Simulation summary

Mo2W2S7Se, two-dimensional crystal, biaxial in-plane strain ε = +0.5%; DFT-PBE (remark: doubtful); hole mass (harmonic mean over directions) 2.879 m_e
rock-salt CaS, biaxial ε∥ = +1.5%, (001) plane; DFT-r2SCAN; hole mass (harmonic mean over directions) 0.533 m_e
orthorhombic Ta2O5 (space group Cmmm, No. 65), biaxial ε∥ = -1.5%, (010) plane; LAK; hole mass (harmonic mean over directions) 1.984 m_e
rhombohedral Al2PAs (space group R3m, No. 160); DFT-PBEsol; hole mass (harmonic mean over directions) 0.278 m_e; shear modulus (Hill average) 42.49 GPa; Young's modulus (Hill average) 108.1 GPa; elastic constant C11 144.2 GPa; elastic constant C12 51.21 GPa
cubic SnZn4SiO8 (space group F-43m, No. 216), +3.6% shear, axes [110] and [001]; revTPSS (remark: doubtful); hole mass (harmonic mean over directions) 2.300 m_e
monoclinic Ge3Si5 (space group Pm, No. 6); DFT-PBE; hole mass (harmonic mean over directions) 0.165 m_e
Na2WO4 (space group Fd-3m), +1.6% biaxial strain in the (001) plane; DFT-PBEsol; hole mass (harmonic mean over directions) 4.149 m_e; energy relative to the unstrained cell 2.431 meV/atom; mean in-plane stress, positive in tension 1.705 GPa
tetragonal Hf2LaNaO6 (space group I-42m, No. 121); DFT-PBEsol; hole mass (harmonic mean over directions) 1.134 m_e
rhombohedral Sn2RbSb3O12 (space group R-3, No. 148); MS2; hole mass (harmonic mean over directions) 6.237 m_e
Cu2ScGaO4 (space group P-3m1); WC (remark: doubtful); hole mass (harmonic mean over directions) 1.248 m_e
rhombohedral Al2PSb (space group R3m, No. 160); DFT-PBE; hole mass (harmonic mean over directions) 0.223 m_e
orthorhombic HfP2S6 (space group Fdd2, No. 43); DFT-PBE; hole mass (harmonic mean over directions) 1.544 m_e
trigonal Al2Ga3InAs6 (space group P3m1, No. 156); TPSS; hole mass (harmonic mean over directions) 0.149 m_e
Ba2TiPbO6 (space group Amm2), -4.5% uniaxial strain along [100], other dimensions held; DFT-PBEsol; hole mass (harmonic mean over directions) 0.740 m_e; energy relative to the unstrained cell 24.54 meV/atom; uniaxial stress, positive in tension -12.72 GPa
tetragonal SnSi9 (space group I-4, No. 82), using the GeSi9 cell parameters; GFN1-xTB (tight binding); hole mass (harmonic mean over directions) 0.275 m_e
sarcopside-type Ni3P2O8 (space group P21/c); DFT-PBEsol (remark: doubtful); hole mass (harmonic mean over directions) 1.879 m_e
trigonal Cr2CuK3O8 (space group P-3m1, No. 164); PBE+U (remark: doubtful); hole mass (harmonic mean over directions) 7.215 m_e
orthorhombic BaO2 (space group Pnma, No. 62); DFT-PBE; hole mass (harmonic mean over directions) 4.135 m_e
HfTiO4 (space group P-421m); DFT-r2SCAN; hole mass (harmonic mean over directions) 2.376 m_e
rhombohedral NbTaLiNaO6 (space group R3, No. 146), under uniaxial strain of +3.6% in the [0001] direction; DFT-PBE (remark: doubtful); hole mass (harmonic mean over directions) 3.617 m_e
monoclinic Tl2CO3 (space group C2/m, No. 12), biaxial ε∥ = +4.5%, (010) plane; mBJ (remark: doubtful); hole mass (harmonic mean over directions) 1.681 m_e
monoclinic Sc3BN4 (space group Pm, No. 6); DFT-r2SCAN; hole mass (harmonic mean over directions) 1.102 m_e
rhombohedral ZnK4P2 (space group R-3m, No. 166); DFT-PBEsol (remark: doubtful); hole mass (harmonic mean over directions) 2.521 m_e
monoclinic Ag6S2HCl (space group C2, No. 5); DFT-PBEsol (remark: doubtful); hole mass (harmonic mean over directions) 0.978 m_e
cubic NbAgO3 (space group Pm-3m, No. 221); BLYP (remark: doubtful: the differences between the cells may be largely numerical noise or rounding); hole mass (harmonic mean over directions) 1.642 m_e
orthorhombic SnSi2O6 (space group C222, No. 21); DFT-PBEsol (remark: doubtful); hole mass (harmonic mean over directions) 1.936 m_e
tetragonal SnSiGe2 (space group I-42d, No. 122); DFT-PBE; hole mass (harmonic mean over directions) 0.071 m_e
tetragonal Ga2CdGeN4 (space group I-4, No. 82), biaxial ε∥ = +0.75%, (001) plane; WC; hole mass (harmonic mean over directions) 0.300 m_e
tetragonal Pb2NaCsCl6 (space group P4/mmm, No. 123); DFT-PBEsol; hole mass (harmonic mean over directions) 0.183 m_e
trigonal GeBi2Sb2Te7 (space group P-3m1, No. 164); LDA (VWN) (remark: doubtful: the gap is so narrow that the bands may be inverted); hole mass (harmonic mean over directions) 0.063 m_e
Sr2InTaO6 (space group I4/m); DFT-PBEsol (remark: doubtful); hole mass (harmonic mean over directions) 2.558 m_e
zinc-blende GaAs, +1.5% shear, axes [110] and [001]; DFT-PBE; hole mass (harmonic mean over directions) 0.075 m_e; vs observed: unstrained GaAs (zincblende, F-43m): hole mass 0.45 m_e